Formula	Space group	System	Theory	Remark	Result
cubic CdS	F4̄3m	bromine dopant on a sulfur site (BrS)	r2SCAN with HSE06 band edges	a further charge may be stable; this method missed its lab check	most positive stable charge state 1 e; minimum stable charge state 0.00 e
alpha-Ge	-	aluminum–carbon complex (AlGe–CGe), lowest-energy structure taken separately for each charge	DD-r2SCAN	-	trace of the relaxation volume tensor for q = -1, EF at the VBM -26.0 Å^3; Ω_rel for q = -1 with EF at the conduction-band minimum -33.7 Å^3; strain derivative of the defect formation energy, dE_f/dε, for biaxial tension in the (001) plane, q = -1, EF at the VBM 156 meV/%; formation energy change per unit tensile strain under [110] uniaxial stress, q = -1, EF at the valence band maximum 76 meV/%